Simulation summary

- Al3P2As (Imm2, no. 44), +2% strain along [001], no Poisson relaxation: PBEsol (remark: without LO-TO splitting) highest Γ-point phonon frequency 420 cm^-1
- anti-La2O3-type Mg3Sb2: LAK min. optical phonon freq. at Γ (imag. as negative) 74.57 cm^-1